{"formula": "HfZrCSe", "sg": "R3m", "xc": "GGA-PBEsol", "energy of formation [eV per atom]": -1.28}
{"formula": "Ca2AgCuP2", "sg": "P-6m2", "xc": "HSE", "lowest optical phonon at the zone centre (negative if imaginary) [cm⁻¹]": 74.88}